NiPaRbS3 (#63) was studied in r²SCAN, where its ΔE_f equals -1.58 eV per atom.

Ba6HfO8 (#225) was studied in r²SCAN, where its avg. Bader charge (Ba) equals 1.51 e, its avg. Bader charge (Hf) equals 2.63 e and its avg. Bader charge (O) equals -1.46 e.

Within r²SCAN+rVV10, CsPdS (#12) is found to have a mean Cs Bader volume of 36.8 Å^3, a mean Pd Bader volume of 21.2 Å^3 and a mean S Bader volume of 28.7 Å^3.

MgZn5 (#191) was studied in r²SCAN, where its spectral width of the indefinite-permittivity range equals 0.00 eV and its avg. Im ε_inter for λ from 800 to 2500 nm equals 52.

Within r²SCAN, Mg4YZn2 (#136) is found to have an electron occupation of the 4d subshell per yttrium atom of 2.6, a band center ε_4d − E_F of occupied Y states of -1.48 eV, an electron occupation of the 3d subshell per zinc atom of 10 and a band center ε_3d − E_F of occupied Zn states of -7.41 eV.

Within r²SCAN+rVV10, Rb3Te6U2Y (#12) is found to have a conduction-band effective mass along a of 0.37 m0, a b-axis electron effective mass of 0.37 m0 and an effective electron mass along c* of 0.71 m0.

Cl7K3Th (#8) was studied in HSE06, where its calculated direct band gap equals 6.04 eV, its calculated band gap with SOC equals 6.00 eV and its calculated minimum vertical band gap in the presence of SOC equals 6.04 eV.

Within r²SCAN, B5CdLaO10 (#14) is found to have a distance between the nearest boron and oxygen atoms of 1.35 Å, a distance between the nearest cadmium and oxygen atoms of 2.20 Å and a distance between the nearest lanthanum and oxygen atoms of 2.44 Å.